DFT results

Task: estimate the r2SCAN meta-GGA result for CuCo4Fe3 (Im-3m).
Answer: heat of formation -0.08 eV atom⁻¹

Q: What does DFT (PBE) give for MnCs3Cl6 (P2_1/c)?
A: The heat of formation is -1.64 eV atom⁻¹.

Q: What does r2SCAN meta-GGA give for Sn2KCs (C2/c)?
A: The heat of formation is -0.37 eV atom⁻¹.

Task: estimate the DFT (PBE) result for GaWV2B5 (P-6m2).
Answer: heat of formation -0.56 eV atom⁻¹